zinc fluorotitanate (R-3), Zn_Ti
functional: r2SCAN with HSE06 band edges
remark: further charges may be stable
zero-phonon line for electron capture in charge state -1: 2.45 eV
relaxation energy E_rel (electron capture, initial charge -1): 1.12 eV
mean phonon energy ħω for electron capture at q = -1: 67 meV
lower-bound Huang-Rhys factor for capture of an electron by the defect with charge -1: 16.8
classical barrier height Eb for radiationless electron capture at defect charge -1: 0.39 eV
luminescence band maximum for radiative capture of an electron by the defect with charge -1: 1.32 eV

Sr2SiS4 (P21/m), (001) surface, ending in Sr over S, from the bulk band edges
functional: HSE06
IP: 4.87 eV

Sr3Ga2P4 (C2/c), P vacancy, site 8f at 0.16 0.08 0.58, in the growth that favours it most
functional: r2SCAN with HSE06 band edges
remark: further charges may be stable
formation energy in the +3 charge state with the Fermi level at the valence band maximum: 0.49 eV
formation energy in the +2 charge state with the Fermi level at the valence band maximum: 0.60 eV
formation energy in the +1 charge state with the Fermi level at the valence band maximum: 0.79 eV
formation energy in the 0 charge state with the Fermi level at the valence band maximum: 1.69 eV
formation energy in the -1 charge state with the Fermi level at the valence band maximum: 2.71 eV

argyrodite Ag7PS6, S_i, in the growth that favours it most
functional: r2SCAN with HSE06 band edges
remark: further charges may be stable
formation energy with the Fermi level at midgap: 1.05 eV

Au2TeS (Cm)
functional: r2SCAN+rVV10
repeat distance per layer in the bulk: 4.01 angstrom
shortest interlayer contact distance d_min: 3.39 angstrom

HgMgSi2P4 (I-4), V_P, in the growth that favours it most
functional: r2SCAN with HSE06 band edges
remark: further charges may be stable
formation energy with the Fermi level at midgap: 2.44 eV

Y6TeO12 (R-3), Te_i
functional: HSE06
E(+4/+6) - E_VBM: 1.19 eV
E_CBM - E(+4/+6): 3.56 eV
E(+2/+4) - E_VBM: 2.17 eV
E_CBM - E(+2/+4): 2.58 eV

theta-Al2O3 (C2/m), N on O's site next to a vacancy of Al
functional: HSE06
remark: N_O–v_Al(+2) can rearrange into a lower defect; N_O–v_Al can rearrange into a lower defect
E(+2/+3) - E_VBM: 1.55 eV
E_CBM - E(+2/+3): 5.02 eV
E(+1/+2) - E_VBM: 1.78 eV
E_CBM - E(+1/+2): 4.79 eV

LiGeSe2 (P-1), V_Ge, site 2i at 0.07 0.62 0.95
functional: r2SCAN with HSE06 band edges
remark: further charges may be stable
N_unpaired (q = +2): 0.00
N_unpaired (q = +1): 1
N_unpaired (q = 0): 0.00
N_unpaired (q = -2): 0.00

MnGe3Br8 (R-3m)
functional: r2SCAN+U+rVV10
computed Eg (direct): 2.79 eV

La2O3, Cl migration by the interstitial mechanism, hexagonal, charge -1
functional: HSE06
remark: In r2SCAN a form with the displaced host atom further from the guest, or the host further rearranged, lies up to 0.4 eV below the lowest compact form; this method missed its lab check
barrier height for (0 0 1) in-plane migration: 0.84 eV

cubic Sr2Si (Fm-3m), (110) surface, ending in half a plane of Sr2Si over Sr2Si
functional: r2SCAN
specific surface energy: 0.59 J/m²

LaB2C2(1 0 0) surface (P4/mbm), terminated by La over B and, on the other side, terminated by B over C
functional: r2SCAN
γ_avg: 2.14 J/m²
directionally averaged mean tensile surface stress f: 0.1 N/m

calcium difluoride (Fm-3m), neutral V_F, F-rich
functional: r2SCAN
energy of formation: 7.03 eV

kyanite-type Al2GeO5, Al_Ge, site 2i at 0.31 0.29 0.67
functional: r2SCAN with HSE06 band edges
remark: further charges may be stable
emission FWHM at 300 K for electron capture in charge state 0: 0.81 eV

BaFe2(P2O7)2 (P-1), (001) surface, ending in O over PO
functional: r2SCAN+U
specific surface energy: 0.64 J/m²